tetragonal Eu4Sb2O (I4/mmm) was studied in r2SCAN, where its heat of formation equals -1.81 eV atom⁻¹.